Computed values

When a sheet of In₂O₂ClBr (space group #25) (2-layer-thick film) is calculated with PBE+D3(BJ) (remark: doubtful), the valence band maximum below the vacuum level is 7.46 eV.
When a (001) film of Co₂CuAl (ca. 8 Å thick, in the ordered crystal's own setting, outermost Al sites occupied by Ti) is calculated with r²SCAN (remark: doubtful), the work function φ is 4.53 eV.
When GaAuS₃ (space group #9) is calculated with PBEsol, the average electron effective mass is 0.67 m0.
When zinc-blende AlP (space group F-43m) is calculated with r²SCAN, the calculated E_g^dir is 3.745 eV. Experiment gives AlP (F-43m) a smallest direct gap of 3.63 eV (zincblende, 4 K, optical).